Calculated properties

Ba2HgAsSb [No. 11], (100) facet, 15.3 Å thick film by PET-OMat-S (machine-learned potential) -> surface formation energy 0.22 J m⁻²
V2Pt3Pd [Cmmm], (100) surface, 7.7 Å film by HSE06 hybrid DFT (remark: doubtful: it includes the strain energy of another functional's geometry) -> surface formation energy 2.26 J m⁻²
SrGaF5 [C2/c], O substituting for F (site 3 of 3), 1 in 20 by r2SCAN meta-GGA -> total spin moment m_s of the cell 1 Bohr magnetons, max. atomic spin moment m_s 0.832 Bohr magnetons
HfZrO4 [I41/a], neutral H interstitial, 24-atom cell, from the pure elements by rev-vdW-DF2 (remark: doubtful: it includes the strain energy of another functional's geometry) -> defect formation enthalpy ΔH_f 3.20 eV
Sc4SbTe3 [No. 65], neutral Va_Sb center, 32-atom supercell by HSE06 hybrid DFT -> N(E) within ~0.4 eV of E_F 0.471 states/eV per atom
Ca2LaAlN [No. 10], Zn_Al center, 1 in every 6 substituted by DFT (PBEsol) -> substitution energy 0.34 eV
Au8Cu7Mo [No. 65], large pair separation by r2SCAN meta-GGA -> N(E) within ~0.4 eV of E_F 0.407 states/eV per atom
HfPdAu2 [No. 59], (001) facet, 20.0 Å thick film by r2SCAN meta-GGA -> mean distance to the closest neighbouring atom 2.821 Å, vertical distance between the film's topmost and bottommost nuclei 18.33 Å, minimum interatomic distance 2.773 Å
ZrCuGe [No. 139], Si_Ge center, 1 in every 10 substituted by r2SCAN+SOC (remark: doubtful: it includes the strain energy of another functional's geometry) -> substitution energy -0.17 eV
Sr6Zn5Al [No. 10], Pb_Al center, 1 in every 4 substituted by DFT (PBEsol) -> N(E) within ~0.4 eV of E_F 0.664 states/eV per atom
CaScCu2Ge2 [P-3m1], (11-20) surface, 4.2 Å film by r2SCAN+SOC (remark: doubtful: it includes the strain energy of another functional's geometry) -> surface formation energy 1.33 J m⁻²
hexagonal Fe3Sn, W_Sn center, 1 in every 6 substituted by r2SCAN+rVV10 -> N(E) within ~0.4 eV of E_F 0.653 states/eV per atom, spin polarization near the Fermi level -36.73 %, total spin moment m_s of the cell 45.67 Bohr magnetons, max. atomic spin moment m_s 2.751 Bohr magnetons